Relaxed structures from a DFT study of these cases:
- N on O's site with added H near the interface of amorphous Al2O3 on amorphous InGaZn4O7
- N on O's site near the interface of amorphous Al2O3 on amorphous InGaZn4O7

They can include metastable forms and reference structures, such as a clean host or a free molecule. Learned potentials proposed many of the starting structures, and made any amorphous part.

A periodic cell (Al52Ga11HIn11NO154Zn44, charge +4), relaxed in r2SCAN:
274
Lattice="11 0 0 0 11 0 0 0 25.5228" pbc="T T T"
O 5.585 3.999 0.022
O 8.466 7.627 0.171
Al 10.667 4.641 0.3
In 7.333 5.668 0.369
Zn 5.116 8.562 0.354
Ga 6.627 0.47 0.46
Zn 2.214 7.071 0.497
O 6.995 9.695 0.594
O 3.281 8.89 0.742
Zn 8.616 2.368 1.263
O 3.042 5.575 1.394
O 6.046 7.062 1.441
O 3.971 1.917 1.579
O 10.402 1.648 1.669
O 7.757 4.071 1.824
In 5.677 3.185 2.05
O 6.788 1.362 2.099
O 10.797 4.553 2.116
In 7.776 8.343 2.06
O 1.233 7.577 2.224
Zn 10.708 10.932 2.446
Zn 4.511 6.312 2.45
Zn 1.471 5.645 2.629
Zn 2.806 9.062 2.647
O 9.528 9.466 2.787
Ga 3.032 1.004 2.891
O 1.599 10.697 2.897
Zn 0.373 2.785 3.01
O 8.867 6.82 3.284
Zn 10.716 7.952 3.276
O 4.815 4.573 3.352
O 4.184 10.607 3.36
Zn 6.083 0.184 3.51
In 8.994 4.649 3.479
O 2.104 2.402 3.697
O 3.92 7.721 3.666
O 6.999 9.388 3.664
O 1.99 5.406 4.526
Ga 8.679 10.179 4.451
O 10.244 0.276 4.628
O 4.746 1.897 4.604
O 7.413 3.987 4.614
Zn 5.455 8.472 4.59
O 10.354 3.41 4.655
In 3.392 3.66 4.819
Zn 5.976 5.26 4.819
Zn 0.993 10.378 4.815
O 0.864 8.387 4.88
Zn 2.593 7.293 5.029
O 7.473 0.532 5.087
Ga 8.307 7.179 5.093
Zn 4.116 0.159 5.34
O 6.538 6.971 5.321
Zn 9.763 1.769 5.746
In 6.454 2.501 5.71
O 8.949 8.807 5.717
In 0.412 4.828 5.823
O 9.722 6.178 5.768
O 5.168 9.725 6.023
O 2.321 0.054 6.07
O 4.975 4.2 6.175
O 1.903 3.48 6.617
In 10.74 7.926 6.596
Zn 6.796 10.61 6.704
O 3.236 7.817 6.792
O 8.331 2.497 6.899
Zn 1.668 1.551 7.018
H 8.457 3.458 7.003
O 5.87 1.3 7.365
Zn 2.45 9.53 7.362
O 10.803 1.478 7.523
O 0.765 6.169 7.458
Zn 5.042 8.61 7.675
O 0.587 9.277 7.833
Zn 5.109 5.047 7.878
Zn 2.562 6.679 8.164
O 6.852 9.4 8.156
O 9.119 4.572 8.377
Zn 4.381 0.912 8.523
Ga 2.258 3.746 8.472
O 6.826 4.064 8.52
O 5.431 6.873 8.605
Zn 10.935 10.861 8.627
Zn 7.037 2.102 8.704
Zn 10.084 2.784 8.723
O 3.8 10.062 8.713
O 2.741 1.977 8.79
O 3.412 5.047 8.825
Zn 10.62 5.674 8.963
N 7.906 4.743 9.175
Zn 7.164 6.5 9.237
O 0.647 3.894 9.459
In 7.897 9.301 9.846
O 2.656 7.546 9.929
O 9.462 10.595 9.869
O 8.619 2.266 10.004
O 5.673 1.395 10.078
O 1.201 0.035 10.192
O 10.617 7.027 10.268
Zn 4.624 7.142 10.363
In 2.802 9.64 10.576
O 7.58 7.518 10.731
In 2.129 1.748 10.917
Ga 8.22 3.841 11.024
Zn 5.439 10.666 11.017
Ga 1.236 7.24 11.069
Ga 8.644 0.842 11.207
O 4.721 8.913 11.29
Ga 5.327 2.599 11.418
O 3.605 3.196 11.423
Zn 0.398 4.413 11.425
Zn 10.802 10.086 11.382
O 6.464 4.026 11.471
O 7.308 10.576 11.502
O 9.534 4.945 11.687
Zn 9.173 7.037 11.703
O 3.57 0.34 11.782
O 1.25 8.87 11.908
Zn 3.43 4.951 12.098
O 4.855 6.215 12.078
O 0.78 2.71 12.213
O 1.633 5.784 12.158
O 9.977 0.522 12.371
O 9.521 8.78 12.56
O 8.372 2.487 12.698
Zn 6.458 5.461 12.865
O 5.592 1.671 13.125
Zn 4.767 7.953 13.067
Zn 7.905 9.602 13.17
Ga 10.209 2.153 13.254
Al 4.096 0.57 13.454
O 8.024 6.364 13.579
Zn 0.122 8.712 13.645
Zn 9.651 5.423 13.747
O 2.964 7.613 13.859
Ga 7.115 2.457 14.087
O 2.787 4.505 14.119
Al 1.933 6.175 14.078
O 6.409 8.425 14.1
Zn 1.631 2.73 14.152
Zn 4.384 3.23 14.249
O 0.154 6.796 14.169
O 3.194 1.685 14.342
O 10.368 3.809 14.323
O 4.269 10.016 14.321
O 6.216 4.122 14.351
O 0.184 1.452 14.601
O 7.239 10.757 14.578
O 1.292 9.773 14.775
Al 7.596 7.384 15.004
Al 2.872 8.988 14.951
Al 5.838 9.855 15.266
Al 0.379 0.077 15.587
O 7.845 1.986 15.714
O 9.124 7.829 15.833
O 1.706 6.018 15.895
O 9.724 10.45 15.898
Al 8.176 0.281 15.957
O 4.311 5.759 15.971
Al 0.064 6.802 16.012
Al 10.716 3.787 16.058
Al 2.913 4.543 16.15
Al 5.892 4.846 16.091
O 1.484 3.323 16.199
O 4.601 3.318 16.203
O 6.784 6.445 16.203
O 5.35 0.217 16.53
O 10.07 5.432 16.521
O 3.202 8.453 16.576
O 6.509 8.986 16.671
O 7.386 4.212 16.996
O 0.353 8.27 17.025
Al 9.743 9.03 16.965
O 0.883 0.567 17.117
Al 4.845 1.829 17.132
O 9.844 2.89 17.231
Al 3.567 6.572 17.422
Al 1.602 2.055 17.51
Al 7.953 2.572 17.536
Al 8.572 5.391 17.543
O 7.768 0.151 17.696
Al 6.461 7.529 17.784
Al 1.93 8.706 17.823
O 3.272 1.582 17.897
O 3.043 4.823 17.901
Al 6.126 10.327 17.965
O 6.177 2.378 18.202
O 5.076 6.584 18.399
O 7.819 6.658 18.533
O 2.445 7.255 18.605
O 9.456 9.494 18.647
O 2.257 10.085 18.825
O 1.091 3.013 18.895
O 5.959 8.88 19.018
O 8.776 1.981 19.125
Al 10.203 3.122 19.093
O 9.209 4.637 19.082
Al 8.959 0.219 19.24
Al 3.337 0.412 19.228
O 5.101 0.198 19.292
Al 2.509 4.251 19.454
Al 5.757 3.139 19.721
O 3.942 3.148 20.028
O 6.478 4.734 20.047
O 1.132 5.358 20.041
Al 5.205 5.963 20.047
Al 9.998 8.569 20.038
Al 8.205 5.676 20.128
O 0.725 8.473 20.085
O 10.677 0.299 20.233
Al 2.008 7.025 20.302
Al 1.199 10.202 20.374
O 9.34 7.061 20.453
Al 5.004 8.697 20.507
O 7.757 10.826 20.533
O 3.571 5.626 20.585
Al 6.106 0.381 20.84
O 2.443 0.511 20.765
O 10.524 3.066 20.942
O 3.288 8.392 20.946
O 5.869 2.096 21.143
O 5.855 7.223 21.116
Al 0.579 4.399 21.374
O 5.285 10.015 21.623
Al 10.738 1.458 21.651
O 9.558 9.232 21.653
Al 4.166 2.646 21.773
O 2.198 3.765 21.974
O 8.421 5.569 21.986
O 1.82 6.706 22.108
Al 9.05 7.312 22.179
Al 8.378 10.477 22.213
O 0.968 10.111 22.311
Al 3.289 5.384 22.435
O 9.246 1.106 22.522
Al 2.344 0.35 22.558
O 4.674 4.103 22.7
Al 2.964 8.111 22.725
O 3.941 1.179 22.77
O 10.84 4.844 22.937
O 6.83 0.322 22.961
O 1.044 1.643 22.957
Al 5.956 7.275 22.969
O 7.638 7.967 22.956
O 4.205 6.87 23.092
Al 9.02 4.557 23.248
O 7.583 3.38 23.305
O 10.439 7.537 23.324
Al 10.615 9.392 23.291
Al 5.054 10.583 23.345
Al 7.886 1.661 23.495
O 3.256 9.866 23.46
Al 1.642 3.33 23.717
Al 0.885 6.385 23.651
Al 6.037 4.206 23.78
O 8.942 9.934 23.913
O 2.283 5.128 24.017
O 6.495 5.876 23.984
O 5.763 8.868 24.073
O 1.966 7.874 24.249
Al 7.651 8.88 24.521
O 3.034 2.796 24.687
O 5.054 0.42 25.032
O 9.083 4.774 25.024
O 0.298 9.589 25.032
Al 2.145 9.587 24.99
O 0.417 3.243 25.078
O 7.96 1.48 25.228
Al 3.622 1.379 25.442
O 0.359 6.204 25.439
O 2.181 0.349 25.459
Zn 0.559 1.378 25.509
Zn 3.564 4.467 25.451
Zn 10.39 7.902 25.511

A periodic cell (Al52Ga11HIn11NO154Zn44, charge +6), relaxed in r2SCAN:
274
Lattice="11 0 0 0 11 0 0 0 25.5228" pbc="T T T"
Zn 0.541 1.34 0.006
O 5.606 4.015 0.024
Zn 10.385 7.893 0.011
O 8.467 7.625 0.238
Al 10.663 4.632 0.328
Zn 5.056 8.533 0.291
Ga 6.682 0.483 0.397
In 7.326 5.686 0.4
Zn 2.231 7.04 0.495
O 7.034 9.72 0.624
O 3.254 8.877 0.77
Zn 8.648 2.392 1.261
O 3.076 5.553 1.422
O 5.975 7.109 1.357
O 3.976 1.897 1.568
O 10.38 1.563 1.713
O 7.749 4.036 1.907
In 5.662 3.191 2.004
O 6.798 1.376 2.062
In 7.689 8.367 2.112
O 10.765 4.552 2.157
O 1.252 7.538 2.263
Zn 4.556 6.315 2.444
Zn 10.6 10.815 2.479
Zn 1.475 5.599 2.596
Ga 2.905 0.96 2.746
Zn 2.751 8.995 2.662
O 1.529 10.661 2.852
O 9.518 9.252 2.958
Zn 0.296 2.73 3.053
Zn 5.906 0.209 3.265
O 4.947 4.602 3.394
O 7.967 6.664 3.366
O 4.073 10.612 3.368
In 8.95 4.727 3.519
Zn 10.852 7.897 3.457
O 2.101 2.37 3.684
O 4.005 7.734 3.691
O 6.978 9.605 3.744
O 4.924 1.91 4.507
O 2.063 5.409 4.496
O 10.289 0.188 4.625
Zn 5.445 8.618 4.596
Ga 8.664 10.183 4.584
O 10.269 3.352 4.675
In 3.417 3.669 4.709
Zn 1.125 10.474 4.819
Zn 5.979 5.387 4.938
O 10.008 6.386 4.928
O 1.106 8.483 4.915
O 7.545 4.204 5.027
Ga 8.22 7.179 5.133
Zn 2.724 7.252 5.071
Zn 4.162 0.262 5.285
O 7.772 0.62 5.527
In 6.538 2.524 5.646
In 0.394 4.859 5.67
O 6.442 7.141 5.702
Zn 9.699 1.645 5.805
O 8.911 8.76 5.854
O 2.435 0.102 6.121
O 5.119 9.792 6.136
O 4.828 4.302 6.173
In 10.81 8.093 6.488
O 1.762 3.498 6.575
H 8.53 3.646 6.665
O 3.47 7.614 6.869
Zn 6.676 10.728 6.934
Zn 1.644 1.571 7.012
O 8.622 2.812 7.165
O 0.433 6.241 7.336
Zn 2.991 9.565 7.34
O 5.894 1.581 7.394
Zn 5.533 8.082 7.367
O 10.806 1.237 7.512
Zn 4.454 5.436 7.609
O 8.642 6.043 7.744
N 7.623 5.321 7.814
O 1.008 9.104 7.813
Zn 2.094 7.025 8.167
Ga 1.951 3.887 8.409
O 6.623 9.451 8.406
Zn 4.318 1.302 8.558
Zn 10.06 2.607 8.628
Zn 0.156 10.632 8.598
Zn 7.041 2.425 8.716
O 2.587 2.183 8.819
O 7.594 4.576 8.843
O 2.944 5.301 8.793
O 5.431 6.615 8.778
O 3.849 10.426 8.905
Zn 10.342 5.806 8.956
O 0.245 4.025 9.276
O 9.476 10.301 9.602
In 8.056 8.803 9.737
O 2.494 7.763 9.918
O 5.768 1.502 9.993
O 8.599 2.277 10.003
Zn 5.558 10.33 10.094
Zn 4.359 7.318 10.215
O 1.125 0.087 10.252
Zn 6.358 5.734 10.283
O 10.537 7.092 10.319
O 7.664 7.063 10.603
Ga 8.579 0.539 10.743
In 2.766 9.785 10.703
In 2.14 1.803 10.94
Ga 1.159 7.322 11.118
O 4.677 8.929 11.234
O 7.258 10.325 11.168
O 6.552 4.02 11.327
Ga 5.336 2.503 11.447
O 3.681 3.253 11.352
Ga 8.335 3.571 11.398
Zn 0.383 4.462 11.352
Zn 10.769 10.117 11.449
O 9.525 4.897 11.681
O 3.532 0.451 11.772
O 4.984 6.168 11.919
Zn 9.117 6.979 11.855
O 1.201 8.923 12
O 9.739 0.589 12.116
O 0.712 2.744 12.108
Zn 3.452 4.975 12.099
O 1.643 5.802 12.075
O 9.439 8.811 12.544
O 8.389 2.61 12.97
Zn 6.451 5.457 13.028
Zn 4.806 7.977 12.973
Zn 7.78 9.693 13.032
O 5.632 1.659 13.128
Ga 10.207 2.062 13.18
Al 4.115 0.554 13.415
O 8.081 6.32 13.624
Zn 0.014 8.702 13.689
Zn 9.677 5.301 13.833
O 3.02 7.556 13.8
Al 1.923 6.157 14.042
O 6.434 8.417 14.044
Zn 1.601 2.697 14.147
O 2.786 4.504 14.052
O 0.138 6.767 14.116
Ga 7.056 2.384 14.228
O 0.287 1.203 14.311
O 3.209 1.687 14.301
Zn 4.352 3.228 14.287
O 10.514 3.711 14.343
O 4.266 9.992 14.289
O 6.188 4.094 14.372
O 7.224 10.783 14.552
O 1.282 9.65 14.815
Al 2.89 8.919 14.923
Al 7.619 7.416 15.019
Al 5.832 9.846 15.248
Al 0.397 0.021 15.54
O 7.831 1.936 15.811
O 1.666 5.98 15.845
O 9.176 7.83 15.815
O 9.728 10.436 15.899
Al 8.158 0.222 15.995
O 4.295 5.737 15.961
Al 0.043 6.813 15.982
Al 10.769 3.808 16.096
Al 5.881 4.837 16.135
O 1.519 3.286 16.178
O 4.631 3.296 16.232
Al 2.892 4.552 16.152
O 6.775 6.439 16.168
O 5.365 0.192 16.528
O 10.058 5.43 16.482
O 3.225 8.399 16.558
O 6.549 8.957 16.627
O 0.887 0.596 17.037
O 7.392 4.208 17.003
O 0.369 8.236 17.044
Al 9.773 9.023 16.987
Al 4.873 1.806 17.166
O 9.864 2.91 17.235
Al 3.6 6.561 17.439
Al 1.637 2.037 17.509
Al 7.97 2.578 17.572
Al 8.598 5.363 17.558
O 7.77 0.073 17.731
Al 6.476 7.497 17.768
Al 1.954 8.685 17.814
O 3.293 1.558 17.911
O 3.019 4.829 17.894
Al 6.128 10.29 17.964
O 6.201 2.364 18.239
O 5.121 6.503 18.381
O 7.848 6.647 18.515
O 2.494 7.26 18.626
O 9.492 9.477 18.665
O 2.238 10.084 18.804
O 1.111 3.001 18.883
O 5.919 8.833 18.983
O 8.809 1.949 19.116
Al 10.231 3.101 19.102
O 9.224 4.616 19.094
Al 3.346 0.382 19.235
O 5.111 0.168 19.286
Al 8.97 0.187 19.256
Al 2.516 4.246 19.455
Al 5.765 3.136 19.752
O 3.948 3.158 20.037
O 6.503 4.727 20.076
O 1.147 5.344 20.058
Al 8.224 5.662 20.142
Al 5.226 5.953 20.062
O 0.745 8.449 20.11
Al 10.021 8.552 20.058
O 10.697 0.277 20.246
Al 2.027 7.017 20.318
Al 1.213 10.178 20.386
O 9.338 7.054 20.463
Al 5.005 8.695 20.514
O 7.763 10.804 20.549
O 3.586 5.633 20.598
Al 6.114 0.376 20.831
O 2.466 0.48 20.778
O 10.553 3.048 20.945
O 3.291 8.399 20.965
O 5.865 7.227 21.123
O 5.855 2.08 21.163
Al 0.596 4.384 21.394
O 5.293 10.018 21.626
Al 10.752 1.44 21.659
O 9.572 9.215 21.674
Al 4.143 2.652 21.793
O 2.217 3.752 22.001
O 8.45 5.563 22.007
O 1.83 6.697 22.127
Al 9.059 7.309 22.193
Al 8.383 10.458 22.232
O 0.982 10.093 22.335
O 9.257 1.088 22.518
Al 3.3 5.389 22.45
Al 2.349 0.338 22.571
O 4.683 4.108 22.714
Al 2.965 8.115 22.741
O 3.933 1.184 22.809
O 6.845 0.317 22.988
O 1.047 1.631 22.981
O 10.862 4.807 22.975
Al 5.97 7.278 22.977
O 7.652 7.964 22.98
O 4.216 6.881 23.116
O 7.598 3.384 23.301
Al 9.031 4.556 23.278
Al 10.623 9.383 23.31
Al 5.069 10.586 23.347
O 10.442 7.522 23.355
Al 7.906 1.667 23.477
O 3.266 9.866 23.491
Al 1.626 3.329 23.743
Al 0.891 6.381 23.67
Al 6.061 4.216 23.771
O 8.954 9.925 23.936
O 2.288 5.134 24.039
O 6.515 5.882 23.995
O 5.786 8.886 24.081
O 1.963 7.874 24.267
Al 7.669 8.87 24.552
O 3.031 2.81 24.703
O 5.077 0.422 25.037
Al 2.139 9.587 25.012
O 0.416 3.222 25.133
O 9.072 4.76 25.069
O 0.297 9.592 25.066
O 8.013 1.509 25.216
Al 3.637 1.379 25.401
Zn 3.582 4.483 25.434
O 2.197 0.348 25.515
O 0.367 6.193 25.473

A periodic cell (Al52Ga11HIn11NO154Zn44, charge +6), relaxed in r2SCAN:
274
Lattice="11 0 0 0 11 0 0 0 25.5228" pbc="T T T"
O 5.598 4.007 0.017
O 8.468 7.625 0.217
Al 10.682 4.628 0.311
Ga 6.672 0.472 0.413
In 7.345 5.684 0.39
Zn 5.117 8.562 0.355
Zn 2.229 7.045 0.485
O 7.004 9.698 0.622
O 3.286 8.87 0.754
Zn 8.641 2.425 1.219
O 3.068 5.566 1.414
O 6.063 7.082 1.489
O 3.963 1.861 1.576
O 10.39 1.64 1.663
O 7.733 4.067 1.89
In 5.641 3.166 1.984
O 6.784 1.366 2.074
O 10.795 4.545 2.135
In 7.756 8.374 2.115
O 1.245 7.558 2.237
Zn 4.523 6.32 2.468
Zn 10.633 10.926 2.457
Zn 1.472 5.626 2.613
Zn 2.762 9.004 2.642
Ga 2.932 0.95 2.812
O 9.498 9.429 2.846
O 1.54 10.654 2.856
Zn 0.343 2.751 3.022
Zn 5.911 0.167 3.282
O 4.862 4.547 3.344
O 8.83 6.817 3.345
Zn 10.716 7.946 3.258
O 4.079 10.573 3.384
In 8.991 4.647 3.494
O 2.099 2.365 3.694
O 3.955 7.73 3.705
O 6.982 9.565 3.716
O 1.994 5.405 4.521
Ga 8.676 10.191 4.537
O 10.291 0.23 4.604
O 4.844 1.854 4.554
Zn 5.462 8.537 4.633
O 10.312 3.363 4.656
In 3.386 3.648 4.755
Zn 5.963 5.279 4.808
Zn 1.035 10.358 4.799
O 7.515 4.096 4.878
O 0.884 8.361 4.876
Zn 2.612 7.287 5.038
Ga 8.279 7.138 5.156
Zn 4.15 0.155 5.33
O 6.494 7.003 5.347
O 7.791 0.64 5.473
In 6.496 2.484 5.632
Zn 9.678 1.665 5.783
In 0.388 4.809 5.772
O 9.68 6.133 5.836
O 8.896 8.785 5.797
O 2.364 0.049 6.068
O 4.884 4.265 6.143
O 5.276 9.796 6.108
O 1.851 3.466 6.577
In 10.73 7.939 6.563
H 8.528 3.676 6.652
O 3.337 7.822 6.814
Zn 6.815 10.726 6.919
Zn 1.633 1.546 6.972
O 8.61 2.833 7.134
O 5.928 1.533 7.394
O 0.711 6.171 7.428
Zn 2.56 9.575 7.389
O 10.794 1.339 7.504
Zn 4.832 5.395 7.639
Zn 5.106 8.576 7.689
O 0.709 9.184 7.824
N 7.821 5.321 8.226
Zn 2.401 6.812 8.155
Ga 2.156 3.814 8.412
O 6.83 4.515 8.381
Zn 4.367 1.134 8.494
O 6.597 9.676 8.542
Zn 10.074 2.719 8.631
Zn 10.995 10.748 8.602
Zn 7.055 2.401 8.705
O 2.676 2.066 8.783
O 8.847 4.915 8.799
O 3.263 5.154 8.792
O 5.395 6.871 8.761
O 3.822 10.245 8.795
Zn 10.657 5.811 9
O 0.472 3.957 9.333
O 9.42 10.328 9.678
In 7.98 8.845 9.793
O 2.466 7.716 9.885
O 5.768 1.476 10.004
O 8.607 2.295 10.008
O 1.113 0.091 10.219
Zn 6.28 5.839 10.277
Zn 4.313 7.33 10.294
Zn 5.56 10.435 10.289
O 10.553 7.099 10.351
O 7.669 7.065 10.612
In 2.742 9.779 10.647
Ga 8.566 0.582 10.817
In 2.143 1.802 10.905
Ga 1.17 7.33 11.144
O 3.679 3.261 11.337
O 6.567 4.075 11.263
O 4.654 8.961 11.268
O 7.269 10.357 11.295
Ga 5.347 2.546 11.412
Ga 8.349 3.607 11.382
Zn 0.433 4.436 11.388
Zn 10.763 10.11 11.43
O 3.565 0.442 11.707
O 9.573 4.892 11.706
Zn 9.141 6.971 11.844
O 4.978 6.183 11.934
O 1.23 8.945 11.993
O 9.776 0.596 12.148
O 0.757 2.722 12.148
Zn 3.457 4.965 12.121
O 1.664 5.812 12.097
O 9.47 8.8 12.556
O 8.383 2.611 12.938
Zn 6.469 5.463 13.021
Zn 4.811 8.007 13.008
O 5.639 1.679 13.092
Zn 7.837 9.687 13.094
Ga 10.213 2.078 13.198
Al 4.134 0.548 13.364
O 8.089 6.328 13.621
Zn 0.042 8.71 13.695
Zn 9.694 5.323 13.839
O 3.028 7.567 13.814
Zn 1.615 2.68 14.149
O 2.799 4.501 14.061
Al 1.945 6.16 14.063
O 0.162 6.775 14.133
O 6.447 8.423 14.058
Ga 7.066 2.382 14.212
O 3.219 1.668 14.256
Zn 4.362 3.21 14.274
O 10.504 3.722 14.344
O 4.282 9.999 14.273
O 0.264 1.235 14.37
O 6.193 4.095 14.359
O 7.226 10.798 14.565
O 1.294 9.673 14.815
Al 2.899 8.94 14.927
Al 7.626 7.414 15.025
Al 5.838 9.856 15.257
Al 0.395 0.024 15.562
O 7.841 1.946 15.801
O 9.179 7.82 15.822
O 1.688 5.977 15.863
O 9.727 10.428 15.9
Al 8.168 0.233 16
O 4.303 5.729 15.962
Al 0.064 6.807 15.996
Al 10.774 3.798 16.094
Al 5.89 4.837 16.127
O 1.526 3.276 16.178
O 4.628 3.286 16.216
Al 2.91 4.532 16.157
O 6.774 6.44 16.166
O 5.364 0.189 16.534
O 10.074 5.426 16.489
O 3.235 8.413 16.556
O 6.56 8.963 16.632
O 7.399 4.21 16.996
O 0.377 8.243 17.041
Al 9.774 9.016 16.989
O 0.883 0.584 17.064
Al 4.873 1.804 17.164
O 9.869 2.904 17.236
Al 3.6 6.55 17.436
Al 1.635 2.031 17.518
Al 7.974 2.579 17.57
Al 8.607 5.363 17.557
O 7.775 0.087 17.731
Al 6.479 7.5 17.768
Al 1.964 8.688 17.812
O 3.295 1.554 17.909
O 3.037 4.812 17.898
Al 6.136 10.294 17.97
O 6.203 2.368 18.227
O 5.121 6.509 18.379
O 7.851 6.646 18.512
O 2.489 7.251 18.613
O 9.489 9.475 18.663
O 2.254 10.08 18.808
O 1.113 2.999 18.888
O 5.928 8.835 18.984
O 8.808 1.953 19.12
Al 10.232 3.1 19.105
O 9.227 4.615 19.093
Al 3.355 0.383 19.238
O 5.12 0.172 19.292
Al 8.976 0.19 19.258
Al 2.526 4.24 19.463
Al 5.774 3.129 19.747
O 3.958 3.141 20.036
O 1.148 5.343 20.047
O 6.506 4.721 20.065
Al 8.222 5.66 20.139
Al 5.228 5.946 20.055
O 0.747 8.449 20.099
Al 10.022 8.548 20.054
O 10.698 0.28 20.242
Al 2.025 7.014 20.307
Al 1.216 10.18 20.381
O 9.344 7.047 20.46
Al 5.01 8.685 20.509
O 7.769 10.8 20.547
O 3.588 5.618 20.586
Al 6.121 0.367 20.843
O 2.467 0.481 20.774
O 10.551 3.048 20.947
O 3.296 8.386 20.952
O 5.871 7.216 21.116
O 5.875 2.077 21.161
Al 0.594 4.389 21.386
O 5.299 10.002 21.627
Al 10.755 1.44 21.659
O 9.576 9.213 21.668
Al 4.166 2.638 21.788
O 2.215 3.752 21.987
O 8.438 5.561 22.004
O 1.833 6.691 22.114
Al 9.059 7.303 22.188
Al 8.388 10.454 22.229
O 0.985 10.092 22.324
Al 3.302 5.379 22.439
O 9.258 1.087 22.52
Al 2.356 0.331 22.567
O 4.688 4.101 22.705
Al 2.973 8.103 22.729
O 3.943 1.173 22.796
O 6.843 0.307 22.978
O 1.054 1.626 22.975
O 10.855 4.825 22.956
Al 5.969 7.273 22.974
O 7.65 7.963 22.967
O 4.22 6.866 23.098
O 7.596 3.38 23.301
Al 9.034 4.55 23.267
O 10.445 7.521 23.343
Al 10.628 9.38 23.301
Al 5.068 10.57 23.347
Al 7.898 1.662 23.472
O 3.273 9.852 23.473
Al 1.65 3.321 23.729
Al 0.894 6.375 23.656
Al 6.058 4.213 23.772
O 8.954 9.921 23.933
O 2.294 5.125 24.027
O 6.511 5.881 24.004
O 5.782 8.861 24.091
O 1.972 7.864 24.254
Al 7.666 8.864 24.54
O 3.047 2.799 24.701
O 5.074 0.409 25.035
O 0.306 9.58 25.046
Al 2.151 9.573 24.997
O 0.43 3.228 25.097
O 9.081 4.739 25.061
O 7.992 1.499 25.213
Al 3.631 1.361 25.411
Zn 3.574 4.48 25.437
O 2.191 0.335 25.472
Zn 0.55 1.346 25.484
O 0.369 6.192 25.455
Zn 10.389 7.89 25.51
